{"formula": "Zr2HfCN2", "sg": "P-3m1, No. 164", "xc": "r2SCAN+rVV10", "electronic density of states near the Fermi level (within about 0.4 eV) [states/eV per atom]": 0.278}
{"formula": "VS2", "sg": "P-3m1, No. 164", "case": "atomically thin sheet, layer count 4", "xc": "rSCAN", "work function [eV]": 5.70}
{"formula": "Pt2Ti2GeSi(11-20) surface", "sg": "R3m, No. 160", "case": "6.2 Å thick", "xc": "DFT-PBE", "work function [eV]": 4.08}
{"formula": "15R-SiC", "measured": "band gap = 3.0 eV (15R, indirect)", "xc": "HSE06@PBE", "computed widest DOS gap near the Fermi level E_F [eV]": 2.893, "computed energy gap between occupied and unoccupied states [eV]": 2.893}
{"formula": "Al3As2Sb", "sg": "P3m1, No. 156", "xc": "DFT-HSE06", "computed widest DOS gap near the Fermi level E_F [eV]": 1.457, "computed energy gap between occupied and unoccupied states [eV]": 1.457}
{"formula": "ZrTiAl2Sb2", "sg": "F222", "case": "As substituting for Sb, 8.33% As", "xc": "LAK", "electronic density of states near the Fermi level (within about 0.4 eV) [states/eV per atom]": 0.406}
{"formula": "AlBAs2(11-20) surface", "sg": "R3m, No. 160", "case": "9.1 Å thick", "xc": "DFT (LDA)", "mean nearest-neighbour (NN) spacing [angstrom]": 2.132, "geometric slab thickness excluding atomic radii [angstrom]": 8.253, "separation of the closest pair of atoms [angstrom]": 2.029}
{"formula": "fluorite-type CuAl2(110) surface", "sg": "Fm-3m, No. 225", "case": "8.1 Å thick", "measured": "bulk CuAl2 (CuAl2 type, I4/mcm): band gap = 0 eV (a metal, no gap)", "xc": "PBE+D4", "computed energy gap [eV]": 0.00}
{"formula": "CdI2-type MgBr2", "sg": "P-3m1, No. 164", "case": "tellurium substituting for bromine, -0.5% biaxial strain in the (0001) plane, 1/18 doping", "xc": "r2SCAN+D3(BJ)", "total magnetization of the cell [Bohr magnetons]": 1, "largest atomic spin magnetic moment [Bohr magnetons]": 0.415}
{"formula": "Nb2PbSrO6", "sg": "Fm-3m, No. 225", "xc": "DFT-PBEsol", "electronic density of states near the Fermi level (within about 0.4 eV) [states/eV per atom]": 0.309}
{"formula": "Sb6SSe4Te4", "sg": "Cm, No. 8", "case": "atomically thin sheet, layer count 2", "xc": "rVV10", "remark": "doubtful", "VBM depth below vacuum [eV]": 5.44}
{"formula": "SnPbO2", "sg": "P4mm, No. 99", "case": "atomically thin sheet, layer count 2", "xc": "rev-vdW-DF2", "mean nearest-neighbour (NN) spacing [angstrom]": 2.278, "out-of-plane distance between the outermost atoms [angstrom]": 7.481, "average spacing between adjacent layers [angstrom]": 5.090}